DFT results

Task: estimate the r²SCAN+rVV10//rev-vdW-DF2 result for H₂O* → OH* + H* on Ru(0001) precovered with 1.3 hfac nm⁻² (1.59 nm² cell, hfac: hexafluoroacetylacetonate) (remark: the same calculation in rev-vdW-DF2 missed its lab check on clean surfaces' barriers; the barrier may be too high, as the path starts above the reactants' lowest state; the clean surface's cell may differ in width).
Answer: ΔEa,app (covered − clean), with gas-phase reference states -0.02 eV

Q: What does r²SCAN+rVV10//rev-vdW-DF2 give for N₂H₄* → NH₂NH* + H* on EtCp-precovered Rh(111) (1.9 EtCp/nm²) (supercell area of 1.57 nm²) (remark: the same calculation in rev-vdW-DF2 missed its lab check on clean surfaces' barriers; the slab's lower magnetic state isn't used; the clean surface's cell may differ in width)?
A: The ΔEa,app (covered − clean), with gas-phase reference states is 0.49 eV.